Task: estimate the CCSD(T)//ωB97X-D3(BJ) result for the formation of the SiH2ClSiH2⁺/H⁻ ion pair (cation rearranged) in electron collisions with free Si2H5Cl molecules (parent molecule: chlorodisilane) (remark: not checked against measurements).
Answer: thermochemical reaction threshold ΔE(0 K) 10.31 eV

Q: What does RPBE//r2SCAN+rVV10 give for the etch step *Ga + *OH + HBr(g) → *Ga-Br + H2O(g) (HBr turning OH into H2O) on GaAs(110), with one OH on each top Ga and one H on each top As (1.35 nm² cell) (remark: not checked against measurements; a higher saddle may lie on the way; the saddle covers only a later part of the step; the surface is metastable, as it has a lower form)?
A: The barrier height measured from the initial state of the reaction path is 0.23 eV, the saddle-point energy relative to the separated reactants is -0.20 eV and the overall activation energy with desorption included, taken as the largest climb from any state to a later one is 0.23 eV.

Q: What does r2SCAN on HSE06 geometries give for a defect pair of a Si vacancy and C replacing Si in zinc blende SiGe (an ordered alloy, charge -1, spin 1/2, about Cs symmetry, nucleus: Si with 4 Ge at 2.39 to 2.45 Å, 2.42 Å from the atom with the most spin, mean of 2 alike) (remark: the ground state is unsure; may be spin-contaminated; the isotropic part lacks core polarization)?
A: The A_iso(²⁹Si) is -20.6 MHz and the anisotropic part b of the silicon-29 hyperfine interaction (where A∥ = a + 2b) is -3.77 MHz.

Q: What does r2SCAN give for an In atom (bonded to 5 O; 3.54 Å from the defect) at interstitial H (charge +1; as a hydroxyl; nearest metals Ga at 2.4 Å, Zn at 2.6 Å, In at 2.7 Å, Ga at 2.8 Å and In at 2.9 Å) in amorphous 2:2:1 indium-gallium-zinc oxide (remark: not checked against measurements; a learned potential made the glass; without the cell's charged background, about 0.2 eV higher per unit of positive charge; with the core hole its sign may differ)?
A: The In 1s binding energy shift in the initial-state approximation, relative to the In mean in the pristine film is 0.26 eV and the In 1s binding energy shift in the initial-state approximation, relative to the same atom without the defect is -0.06 eV.

Q: What does r2SCAN+rVV10 give for O vacancy near the amorphous Al2O3/amorphous InGaZn4O7 interface (0.2 Å into the amorphous Al2O3 from interface 1, total charge 0, reaction: the O vacancy + H2 → 2 H on its cations) (remark: one path at one site in one model; not checked against measurements)?
A: The formation energy of the initial state from the neutral site and gas-phase H2 is 0.71 eV, the saddle-point energy relative to the neutral site and H2 at infinite separation is 1.33 eV and the ΔE_FS vs. neutral site + H2(g) is -0.09 eV.

Q: What does r2SCAN give for an ordered alloy with C substituting for 1 of 16 Si atoms in Si in Fd-3m, #227 (neutral Si15C cell of symmetry F-43m, in tension along [111], other stresses relaxed) (remark: the structure may change to another form before the highest stress)?
A: The elastic strain energy per atom under a tensile strain of 20% is 283.9 meV per atom, the elastic strain energy per atom under a tensile strain of 22.5% is 332.3 meV per atom and the elastic strain energy per atom under a tensile strain of 25% is 379.4 meV per atom.

Task: estimate the HSE06 result for H_i in amorphous Ga2O3 (180-atom sample no. 5, Fermi level at the conduction band minimum, against ½H2) (remark: a learned potential made the glass; not checked against measurements).
Answer: formation energy E^f[X^q] of the lowest-energy site, q = +1 -0.21 eV and energy of formation at the most favourable site (charge -1, only the hydride included at -1) -0.02 eV

Task: estimate the binary-encounter-Bethe (BEB) theory on Hartree-Fock orbitals with an ωB97M-V threshold result for gaseous IrCl2(OH) (name: dichloro(hydroxo)iridium) (remark: not checked against measurements; Hartree-Fock's electronic state may differ from DFT's; a ground state's spin is unsure).
Answer: total cross section for ionization by electron impact at 70 eV 12.7 Å², total cross section for ionization by electron impact at 100 eV 12.5 Å², total cross section for ionization by electron impact at 200 eV 10.2 Å², total cross section for ionization by electron impact at 500 eV 6.09 Å² and total cross section for ionization by electron impact at 1000 eV 3.72 Å²

Task: estimate the r2SCAN+rVV10 result for a shorted capacitor of tetragonal (P4mm) KNbO3 (001) between Al(001) electrodes (16 cation planes thick, ending in NbO2 below and KO above, fcc Al strained to fit the film, abrupt single-domain model, polarized toward the top interface) (remark: not checked against measurements; an electrode reconstructed; carriers spilled into the film in r2SCAN+rVV10, so barriers and fields reflect a pinned band edge, not the interface).
Answer: normalized out-of-plane polarization P/P_bulk in the middle of the film 79 %

Q: What does PBEsol ΔSCF on r2SCAN+rVV10 geometries give for a C atom (bonded to H, 2 C and Mg; one of 5 alike) of intact adsorbed MgCp2 on O(2×2)/Ru(0001) surface with hcp-site O at 1/4 ML coverage (coverage 0.99 per nm²) (remark: not checked against measurements; partly dissociated, with a bond stretched by over 18%)?
A: The core-level C 1s binding-energy shift (relative to C bonded to H, 2 C and Mg in gaseous MgCp2, after adding the adsorbate-free surface's work function) is -0.56 eV.

Q: What does HSE06-D3//r2SCAN+rVV10 give for NF3 adsorbed on amorphous Si3N4 with 4.3 NH2 and 4.3 NH per nm² (coverage 0.86 per nm², reacted: split into N2 (with N from the surface, unbound), 2 × F (on Si) and HF (with H from the surface, unbound), 3 F-N bonds opened) (remark: not checked against measurements; one small patch, and a learned potential made the glass; the surface is metastable, as it has a lower form; other products may be lower)?
A: The reactive adsorption energy from the gas (negative if exothermic) is -8.37 eV.

Q: What does r2SCAN+rVV10 give for a shorted MIM capacitor with W(110) electrodes and a tetragonal (P42/nmc) ZrO2(100) dielectric (8 cation planes thick, clamped to the polar phase's lattice, pseudocubic indices, fourfold axis in the plane along the polar phase's long axis, bcc W strained to fit the film, abrupt single-domain model) (remark: not checked against measurements)?
A: The absolute value of the out-of-plane field E_z in the film is 0.5 MV/cm.

Q: What does r2SCAN+rVV10 give for the reaction F* + MoOCl4 → Cl* + MoOFCl3 on a-Al2O3 with 7.2 F/nm² (1.11 nm² cell) (remark: not checked against measurements; one patch of a glass that a learned potential made; the slab has a lower form)?
A: The ΔE, separated reactants → adsorbed products is -0.44 eV, the reaction energy between isolated reactants and isolated products is 0.09 eV and the energy required to desorb the gaseous product is 0.54 eV.

Task: estimate the HSE06 result for wurtzite-structure GaN containing 16.7 at.% magnesium and 16.7 at.% hafnium relative to total cations (stress-free, one quasi-random Ga32Mg8Hf8N48 cell) (remark: the same calculation in r2SCAN+rVV10 missed its lab check).
Answer: ε∞ (E ⊥ c) 5.23 and ε_∞ parallel to c 5.40

Task: estimate the HSE06 (relaxed in HSE06) result for N occupying the oxygen site in amorphous 3:1:2 In-Ga-Zn oxide (at an O site originally bonded to In at 2.08 Å, In at 2.09 Å, In at 2.12 Å) (remark: a learned potential made the glass; not checked against measurements, and a related check on crystals missed; one site in one model).
Answer: (+1/0) level's depth below the conduction band minimum 0.91 eV, (0/−1) level's depth below the conduction band minimum 0.27 eV, (+1/−1) level relative to the valence band maximum 1.63 eV, (+1/0) level relative to the valence band maximum 1.31 eV and (0/−1) level relative to the valence band maximum 1.96 eV

Task: estimate the B2GP-PLYP-D3(BJ)//ωB97X-D3(BJ) result for the gas-phase dissociative electron attachment e⁻ + HfCp(OH) → Hf(OH)⁻ + Cp (remark: not checked against measurements).
Answer: thermochemical reaction threshold ΔE(0 K) 4.54 eV

Task: estimate the r2SCAN ΔSCF on r2SCAN+rVV10 geometries result for a C atom (in a molecule with no bond to the surface; bonded to 3 H and C; 1.4 Å below the adsorbate-free surface's top heavy atom) of intact adsorbed acetylacetone (enol) on trimethylsilylated α-cristobalite SiO2(101) (2.4 OSiMe3/nm², 2.4 OH/nm²) (coverage 0.61 per nm²) (remark: its lab check passed, but had no case like this; one of several forms of this termination; at best metastable, as a reacted form is lower).
Answer: binding energy E_b of the carbon 1s level with respect to the vacuum level of the surface without adsorbates (calibrated to one measured line) 289.72 eV

Task: estimate the ωB97X-D3(BJ) result for an intermediate of the gas-phase ligand exchange AlH(CH3)2 + Al(C2H5)3 → AlH(C2H5)(CH3) + Al(C2H5)2(CH3) (singlet, with both the old and the new bonds).
Answer: Al-C distance (shorter bond that the reaction breaks) 2.12 Å, Al-C Mayer bond order (shorter bond that the reaction breaks) 0.58, Al-C distance (longer bond that the reaction breaks) 2.15 Å, Al-C Mayer bond order (longer bond that the reaction breaks) 0.54 and Al–C distance (bond formed in the reaction) 2.13 Å

Q: What does HSE06 give for interstitial H near the Al2O3/GaN(0001) interface (2.0 Å into the amorphous Al2O3 from interface 2, the N face, (000-1), of GaN against Al2O3, bonded to 1 O at charge +1, bonded to 2 Al at charge -1) (remark: one site in one model; its depth differs with its charge; this method missed its lab check)?
A: The E_t − E_v (+1/-1), GaN is 2.60 eV, the thermodynamic transition level (+1/-1), energy below the conduction band edge of GaN is 0.61 eV, the thermodynamic charge-state transition energy (+1/-1) measured from the valence band top of amorphous Al2O3 is 3.83 eV and the CTL (+1/-1) depth below the a-Al2O3 CBM is 1.61 eV.

Q: What does harmonic transition-state theory on RPBE//rev-vdW-DF2 give for the reaction Ni(CH2CHCH)* → Ni* + CH2CHCH* on Ni-terminated δ-Ni2Si(100) (axes b < a < c) (remark: the saddle has no imaginary mode on a rigid slab)?
A: The decadic logarithm of the forward rate coefficient in s⁻¹ at 200 °C is 9.0, the decadic logarithm of the forward rate coefficient in s⁻¹ at 300 °C is 9.7, the decadic logarithm of the forward rate coefficient in s⁻¹ at 400 °C is 10.2 and the log10 of the reverse rate constant in s⁻¹ at 300 °C, per site at unit coverages is 10.5.

Task: estimate the r2SCAN result for CaRh2B2 in Fddd, #70 (r2SCAN structure, axes a < b < c).
Answer: G/A (ballistic) across (001) 0.124 ×10¹⁵ S/m², G/A (ballistic) across (100) 0.196 ×10¹⁵ S/m², G/A (ballistic) across (010) 0.206 ×10¹⁵ S/m², G/A (ballistic) across (110) 0.202 ×10¹⁵ S/m², G/A (ballistic) across (101) 0.197 ×10¹⁵ S/m² and G/A (ballistic) across (011) 0.186 ×10¹⁵ S/m²

Q: What does CCSD(T)//ωB97X-D3(BJ) give for the gas-phase dissociation n-Si4H10 → SiH3SiH2SiH2SiH2 + H (parent molecule: tetrasilane) (remark: not checked against measurements)?
A: The D_0 is 3.76 eV.

Q: What does PBEsol on rescaled r2SCAN geometries give for an unsupported 2.99-nm-thick nanosheet with (110) faces, made of TiN in Fm-3m, #225 (20 atomic layers, 300 K, current along [001]) (remark: not checked against measurements)?
A: The ballistic conductance per unit width at E − E_F = -0.2 eV is 36.0 G₀/nm, the ballistic conductance per unit width at E − E_F = -0.1 eV is 38.2 G₀/nm, the ballistic conductance per unit width at E − E_F = +0.1 eV is 40.8 G₀/nm and the ballistic conductance per unit width at E − E_F = +0.2 eV is 41.8 G₀/nm.

Q: What does rev-vdW-DF2 give for SiCl-covered Ni/Si-terminated NiSi(010) (b < a < c setting) (1.16 nm² cell)?
A: The Φ at 8.7 adsorbates per nm² is 5.36 eV and the average QTAIM (Bader) charge per adsorbate at 8.7 nm⁻² is 0.15 e.